With PBEsol on HSE06 geometries, we obtain for a nitrogen-on-oxygen substitution complexed with a nitrogen-on-oxygen substitution in monoclinic zirconia in P21/c (defect charge -1, S = 1/2, O positions (4 × Zr, d_avg = 2.21 Å) and (4 × Zr, d_avg = 2.21 Å), approx. point symmetry -1 (Ci)) (remark: this charge is never the stable one) an integrated spin density summed over all N sites of 0.77 electrons, an integrated spin density summed over all O sites of 0.16 electrons and an integrated spin density summed over all Zr sites of 0.07 electrons. Calculations on a technetium-on-silicon substitution in β-silicon nitride (-2 charge state, S = 1/2, symmetry close to C1) with r2SCAN on HSE06 geometries yield an integrated spin density summed over all N sites of 0.21 electrons, an integrated spin density summed over all Si sites of 0.07 electrons and an integrated spin density summed over all Tc sites of 0.72 electrons. Calculations on a scandium-on-silicon substitution in orthorhombic Si2N2O (disilicon dinitride oxide) in Cmc21 (net charge +1, spin quantum number 1, approx. C1 local symmetry) with r2SCAN on HSE06 geometries yield an integrated spin density summed over all N sites of 1.86 electrons, an integrated spin density summed over all O sites of 0.18 electrons, an integrated spin density summed over all Sc sites of -0.01 electrons and an integrated spin density summed over all Si sites of -0.02 electrons.